Computed values

Task: estimate the DD-r2SCAN result for N on O's site next to N on O's site in monoclinic HfO2 in P21/c (on the O site with 3 Hf neighbours at a mean 2.08 Å and the O site with 3 Hf neighbours at a mean 2.08 Å, net spin 2 μB at charge +2 and 1 μB at charge +1) (remark: the spin is unsure).
Answer: transition level above valence band (+2/+1) 3.01 eV and transition level below conduction band (+2/+1) 3.57 eV

Q: What does rev-vdW-DF2 give for an adlayer of NH2 on Rh(100) (1.16 nm² cell)?
A: The mean formation energy per adsorbate (11.2 per nm², against NH3(g) and H2(g)) is -0.24 eV, the mean formation energy per adsorbate (12.0 per nm², against NH3(g) and H2(g)) is -0.14 eV and the mean formation energy per adsorbate (13.8 per nm², against NH3(g) and H2(g)) is 0.01 eV.

Q: What does r2SCAN+rVV10 give for the reaction Si-O + CH3OH → Si-OCH3 + H-O of one molecule with one Si-O bond in porous low-k organosilicate glass (SiCOH) with two methyl groups per three Si atoms (simulated as Si<sub>27</sub>C<sub>18</sub>O<sub>45</sub>H<sub>54</sub>) (attack at the Si of one SiO3C1 unit, 1.62 Å bond taken as typical, leaving O shared by 2 Si with a bridging angle of 150°) (remark: this method missed its lab check on reaction energies; the glass is a bond-switching model)?
A: The free energy of reaction (each gas at 1 bar, 25 °C) is 0.65 eV, the free energy of reaction (each gas at 1 bar, 400 °C) is 1.26 eV and the free energy of reaction (each gas at 1 bar, 900 °C) is 2.03 eV.

Task: estimate the rev-vdW-DF2 result for MoF<sub>6</sub>* + SiH<sub>3</sub>* → MoF<sub>5</sub>* + SiH<sub>3</sub>F* over the Mo/Si-terminated (110) surface of the tetragonal polymorph of MoSi<sub>2</sub> (remark: this method puts whole depositions too far uphill).
Answer: reaction energy (each species adsorbed separately) -2.18 eV

Task: estimate the PBEsol on HSE06 geometries result for the Zn<sub>Al</sub>-C<sub>O</sub> complex in alpha-Al<sub>2</sub>O<sub>3</sub> in R-3c (charge state -1, total spin 1, approximate point group C1) (remark: such values missed their lab check; not corrected for spin contamination).
Answer: zero-field splitting D (spin-spin part only) 17395 MHz and size of the zero-field splitting E (spin-spin part only) 178 MHz

Q: What does PBEsol ΔSCF on HSE06 geometries give for a C atom (bonded to 4 Si at 1.81 to 1.91 Å; bonded to the added Si; 2.3 Å into the 4H-SiC from the interface) at Si on C's site (charge +2; 2.6 Å into the 4H-SiC from the interface) in a stack of SiO<sub>2</sub> on a 4H-SiC(11-20) substrate (remark: atoms' shifts narrowly missed their lab check; one small model of the interface; includes a wider rearrangement of the stack; atoms move off their sites; not converged with the cell's size)?
A: The core-level C 1s binding-energy shift (relative to the same atom without the defect) is 0.69 eV and the initial-state part of the C 1s shift (relative to the same atom without the defect) is 0.85 eV.

Task: estimate the CCSD(T)//ωB97X-D3(BJ) result for the reaction of TaBr<sub>3</sub>I<sub>2</sub> with HI to form TaBr<sub>2</sub>I<sub>3</sub> and HBr in the gas phase (remark: the same calculation in ωB97M-V missed its lab check on transition metals' reaction enthalpies).
Answer: reaction enthalpy at 298 K 6.9 kJ/mol

Task: estimate the r2SCAN ΔSCF on r2SCAN+rVV10 geometries result for a C atom (bonded to 2 H and 2 C; one of 2 alike) of intact adsorbed (benzene)(1,3-cyclohexadiene)ruthenium on clean RuAl(110) (adsorbed at an areal density of 1.00/nm²) (remark: not checked against measurements; partly dissociated, with a bond stretched by over 18%; at best metastable, as a reacted form is lower).
Answer: core-level C 1s binding-energy shift (relative to C bonded to 2 H and 2 C in gaseous Ru(C6H6)(chd), after adding the adsorbate-free surface's work function) -0.57 eV, initial-state part of the C 1s shift (relative to C bonded to 2 H and 2 C in gaseous Ru(C6H6)(chd), after adding the adsorbate-free surface's work function) 1.45 eV and final-state (screening) part of the C 1s shift (relative to C bonded to 2 H and 2 C in gaseous Ru(C6H6)(chd), after adding the adsorbate-free surface's work function) -2.02 eV

Task: estimate the DFT-PBEsol result for o-Hf<sub>0.5</sub>Zr<sub>0.5</sub>O<sub>2</sub> (Pca2₁, polar) with 3.12% of O sites vacant and uncompensated (polar-phase (111) in-plane lattice, ε<sub>∥</sub> = 0%, this phase in its lowest-energy epitaxial orientation, single quasirandom Hf<sub>16</sub>Zr<sub>16</sub>O<sub>62</sub> supercell) (remark: not checked against measurements).
Answer: energy relative to the polar Pca21 film 0.0 meV per formula unit

Task: estimate the DFT-r2SCAN result for H_O (one H on an O site) in amorphous Ga-Sn-Zn oxide with Ga:Sn:Zn = 1:2:4 (no. of sampled sites that can trap electrons: 6, Fermi level position: CBM) (remark: a learned potential made the glass; not checked against measurements).
Answer: share of sites whose stable charge is +1 100 %

Q: What does transition-state theory with Eckart tunneling on ωB97M-V//ωB97X-D3(BJ) give for the protolysis reaction NbBr<sub>5</sub>(g) + (CH<sub>3</sub>)<sub>3</sub>CNH<sub>2</sub>(g) → Nb((CH<sub>3</sub>)<sub>3</sub>CNH)Br<sub>4</sub>(g) + HBr(g) (remark: this method missed its lab check on rates)?
A: The log10 of the reaction probability per collision (100 °C, high-pressure limit) is -11.0, the log10 of the reaction probability per collision (200 °C, high-pressure limit) is -10.0, the log10 of the reaction probability per collision (300 °C, high-pressure limit) is -9.4 and the log10 of the reaction probability per collision (400 °C, high-pressure limit) is -8.9.

Task: estimate the rev-vdW-DF2 with HSE06 band edges result for a Rh<sub>Zn</sub> center in ordered ZnSe<sub>0.25</sub>S<sub>0.75</sub> in P-43m (ordered compound, μ<sub>i</sub> set to the pure elements) (remark: not checked against measurements).
Answer: formation energy with Fermi level in mid gap 2.85 eV and most stable charge with Fermi level in mid gap 0.00 e

Q: What does r2SCAN+rVV10 give for polar o-Hf<sub>0.5</sub>Zr<sub>0.5</sub>O<sub>2</sub> with 12.5% of the cations replaced by Gd and 3.12% of the O sites left vacant as compensation (polar-phase (111) in-plane lattice, ε<sub>∥</sub> = +2%, this phase in its lowest-energy epitaxial orientation, single quasirandom Hf<sub>14</sub>Zr<sub>14</sub>Gd<sub>4</sub>O<sub>62</sub> supercell) (remark: the best-oriented polar phase is strongly distorted)?
A: The volume per cation site is 35.01 Å³ and the mean in-plane stress (positive if tensile) is 5.2 GPa.

Q: What does r2SCAN ΔSCF on r2SCAN+rVV10 geometries give for an N atom (bonded to 2 H and C, and to Zn of the surface; donating an H bond to F) of intact adsorbed aniline on fluorinated wurtzite ZnO(10-10), with 11.9 F per nm² (coverage 0.75 per nm²) (remark: its lab check passed, but had no case like this; the surface is metastable, as it has a lower form; a bond of the surface opens)?
A: The core-level N 1s binding energy (from the vacuum level of the adsorbate-free surface, calibrated to one measured line) is 407.13 eV.

Q: What does RPBE//rev-vdW-DF2 give for Al(CH<sub>3</sub>)<sub>2</sub> adsorbate on the Al-terminated θ-CuAl<sub>2</sub>(001) surface carrying 2.2 hfac nm⁻² (1.83 nm² cell, hfac: hexafluoroacetylacetonate) (remark: the same calculation in rev-vdW-DF2 missed its lab check on clean surfaces; the layer rearranges into a lower form than its reference; the layer has a lower arrangement that the search missed; the search may have missed a lower arrangement of the layer)?
A: The formation energy (against Al(s), CH4(g) and H2(g)) is 1.87 eV.

Q: What does DFT-HSE06 give for the F<sub>i</sub>-Sn<sub>Ga</sub> complex in GaN (charge +1, spin 1/2, about C1 symmetry, nucleus: F with 1 Ga at 1.90 Å, 1 N at 2.16 Å and 1 Sn at 2.23 Å, part of the defect, 2.16 Å from the atom with the most spin) (remark: in a test radical the isotropic part was over 25% off the all-electron value)?
A: The principal ¹⁹F hyperfine value (smallest in size) is 207 MHz, the principal ¹⁹F hyperfine value (middle in size) is 209 MHz, the principal ¹⁹F hyperfine value (largest in size) is 559 MHz and the core-polarization part of the isotropic ¹⁹F hyperfine coupling is -75.1 MHz.

Q: What does BEEF-vdW on rev-vdW-DF2 geometries give for an ordered monolayer of the carboxylic acid C13H26O2 (R-COOH → RCOO* + H*, R = dodecyl, H* on a surface anion) on bare rutile TiO2(110) (remark: not checked against measurements; sensitive to the slab's thickness; a small difference, which magnifies errors)?
A: The reaction energy per added molecule (on going from 2.61 to 3.49 per nm², negative if favourable) is -2.1 eV.

Q: What does r2SCAN+rVV10 give for the reconstructed clean β-Si<sub>3</sub>N<sub>4</sub>(0001) surface after adsorption of 18.7 H/nm² (in-plane supercell area: 1.50 nm2) (remark: a rebuilt layer, which a real surface needn't reach)?
A: The mean Bader charge (added H bonded to 1 Si) is -0.72 e and the mean H-Si bond length (added H bonded to 1 Si) is 1.484 Å.

Task: estimate the r2SCAN ΔSCF result for an In atom (with a share of the trapped electrons; neighbours O at 2.10, 2.20, 2.27, 2.40 and 2.53 Å; nearest metal In at 3.00 Å; 1.9 Å from the defect) at an O vacancy (charge 0; the missing O was bonded to 3 In and 1 Ga; nearest metals In at 1.9 Å, In at 2.1 Å, In at 2.4 Å, Ga at 2.4 Å and Ga at 3.7 Å) in amorphous In-Ga-Zn-O (In:Ga:Zn = 3:2:1) (remark: not checked against measurements; a learned potential made the glass; it may ionize in a larger cell).
Answer: core-level In 3d binding-energy shift (relative to its element's mean in the defect-free film) -0.74 eV

Task: estimate the DD-r2SCAN result for the Zr<sub>Al</sub>-Mg<sub>Al</sub> complex in AlN (charge-state-specific ground-state geometry) (remark: not checked against measurements).
Answer: relaxation volume (charge -1, Fermi level at the valence band top) 14.3 Å³, relaxation volume (charge -1, Fermi level at the conduction band bottom) 7.2 Å³, slope of the formation energy with tensile biaxial strain in the (001) plane (charge -1, Fermi level at the valence band top) -534 meV/%, slope of the formation energy with tensile strain under uniaxial stress along [100] (charge -1, Fermi level at the valence band top, minimum over orientations) -196 meV/% and slope of the formation energy with tensile strain under uniaxial stress along [100] (charge -1, Fermi level at the valence band top, maximum over orientations) -179 meV/%

Q: What does DD-PBE0 on r2SCAN geometries give for an Ge atom inserted into amorphous Ta<sub>2</sub>O<sub>5</sub> (averaged over the lowest-energy site in each cell) (remark: not checked against measurements; a learned potential made the glass; a charge between them is left out, as it didn't stay on the guest)?
A: The transition level above valence band (+4/+2) is 3.18 eV.

Q: What does r2SCAN ΔSCF on r2SCAN+rVV10 geometries give for an F atom (in F4S; bonded to S, and to La of the surface; F-S 1.58 Å, F-surface La 3.00 Å) of reacted SF6 (split into F4S (on La) and 2 × F (on La)) on bare hexagonal La2O3(0001) (coverage 0.83 per nm²) (remark: its lab check passed, but had no case like this; other products may be lower; a little less sure, as it converged slowly)?
A: The core-level F 1s binding energy (from the vacuum level of the adsorbate-free surface, calibrated to one measured line) is 693.09 eV.

Task: estimate the transition-state theory on HSE06-D3(BJ)//r2SCAN+rVV10 result for the reaction NH3(g) → NH2* + H* (dissociative adsorption) at the two atoms of one dimer (bare As and bare As) on pristine GaAs(001) c(4×4)β (dimer at the centre of its block, simulation cell of 1.28 nm²) (remark: r2SCAN+rVV10 missed its lab check on barriers).
Answer: log10 of the rate of crossing the barrier in s⁻¹ (from the gas at 1 Torr, per free site, 400 °C) -12.8, log10 of the rate of crossing the barrier in s⁻¹ (from the gas at 1 Torr, per free site, 550 °C) -9.9, log10 of the rate of crossing the barrier in s⁻¹ (from the gas at 1 Torr, per free site, 700 °C) -7.9, log10 of the rate constant of crossing the barrier in s⁻¹ (from the adsorbed state, 400 °C) -6.1, log10 of the rate constant of crossing the barrier in s⁻¹ (from the adsorbed state, 550 °C) -3.0 and log10 of the rate constant of crossing the barrier in s⁻¹ (from the adsorbed state, 700 °C) -0.8

Task: estimate the transition-state theory on PBEsol with r2SCAN+rVV10's prefactor result for an isolated Ag adatom at the B-type step (triangular microfacet) on Mg(0001) (remark: the same calculation in r2SCAN+rVV10 missed its lab check on barriers; the adatom is metastable, as it's lower once it enters or rearranges the surface).
Answer: rate per path of hopping along the step's foot (25 °C) 5.1e+07 s⁻¹, rate per path of hopping along the step's foot (100 °C) 4e+08 s⁻¹, rate per path of hopping along the step's foot (250 °C) 4.2e+09 s⁻¹ and rate per path of hopping along the step's foot (400 °C) 1.6e+10 s⁻¹

Q: What does DD-PBE0 on HSE06 geometries give for the H<sub>i</sub>-S<sub>O</sub> complex in α-quartz SiO<sub>2</sub> in P3<sub>2</sub>21 (charge 0, spin 1/2, about C1 symmetry, nucleus: Si with 3 O at 1.60 to 1.61 Å and 1 S at 2.09 Å, 2.64 Å from the atom with the most spin) (remark: this charge is never the stable one; the isotropic part lacks core polarization)?
A: The isotropic ²⁹Si hyperfine coupling a is -11.5 MHz and the axial ²⁹Si hyperfine coupling b (A∥ = a + 2b) is -1.42 MHz.

Task: estimate the RPBE result for Ta diffusion along the (10-12)[1-210] symmetric tilt grain boundary in hcp Ru (remark: the same calculation in r2SCAN missed its lab check).
Answer: energy of the substitutional Ta above the most stable state of Ta there 0.00 eV and energy of the pair of substitutional Ta and a vacancy on Ru sites above the most stable state of Ta there 1.39 eV

Q: What does DFT-r2SCAN give for a vacancy of O next to a vacancy of Zr in HfZrO4 in Pc (on the O site with 1 Hf + 2 Zr neighbours at a mean 2.11 Å, net spin 1 μB at charge +1 and 0 μB at charge 0, in a metastable form at charge +1)?
A: The mass-weighted displacement ΔQ between the charge states (+1/0) is 2.79 amu^½ Å and the largest displacement of an atom between the charge states (+1/0) is 0.15 Å.

Task: estimate the DFT-HSE06 result for Cd on Si's site in 4H-SiC in P63mc (4H polytype, charge -1, spin 1/2, on the hexagonal site of Si, about C1 symmetry, nucleus: Cd with 4 C at 2.13 to 2.22 Å, part of the defect, 2.22 Å from the atom with the most spin) (remark: the isotropic part lacks core polarization).
Answer: principal ¹¹¹Cd hyperfine value (smallest in size) 130 MHz, principal ¹¹¹Cd hyperfine value (middle in size) 354 MHz and principal ¹¹¹Cd hyperfine value (largest in size) 372 MHz

Q: What does DFT-r2SCAN give for C on As's site next to interstitial H in cubic BAs in F-43m (charge 0, C3v symmetry, atom: the defect's H, with 1 C and 1 B as neighbours)?
A: The single-atom (Einstein) wavenumber (stiffest axis, with all other atoms held) is 1826 cm-1, the single-atom (Einstein) wavenumber (middle axis, with all other atoms held) is 771 cm-1 and the single-atom (Einstein) wavenumber (softest axis, with all other atoms held) is 768 cm-1.

Q: What does HSE06 on r2SCAN geometries give for In-site Fe at the 90° P-core Shockley partial in InP in F-43m (Burgers vector 1/6⟨112⟩, line along ⟨110⟩, glide plane (111), core structure: glide set, with the double-period reconstruction, one defect per 16.7 Å of line) (remark: the same calculation in r2SCAN missed its lab check in Si; includes the potential of a charged line, which depends on the cell)?
A: The binding energy to the dislocation (positive if they attract, Fermi level 0.55 eV above the valence band) is 0.49 eV and the binding energy to the dislocation (positive if they attract, Fermi level 1.35 eV above the valence band) is 0.56 eV.

Q: What does ωB97X-D3(BJ) give for the product complex for the gas-phase ligand-exchange reaction MoH(O)<sub>2</sub>F + SiH<sub>4</sub> → MoH<sub>2</sub>(O)<sub>2</sub> + SiH<sub>3</sub>F (singlet spin state)?
A: The entropy at 298 K and 1 bar relative to the separated reactants is -121.6 J/(mol K) and the total Hirshfeld charge on the first reactant's atoms is -0.15 e.

Task: estimate the binary-encounter-Bethe (BEB) theory on G0W0 levels//ωB97X-D3(BJ) result for gaseous SiHCl3 (name: trichlorosilane (TCS)) (remark: not checked against measurements).
Answer: total electron-impact ionization cross section at 200 eV 9.49 Å², total electron-impact ionization cross section at 500 eV 5.39 Å² and total electron-impact ionization cross section at 1000 eV 3.22 Å²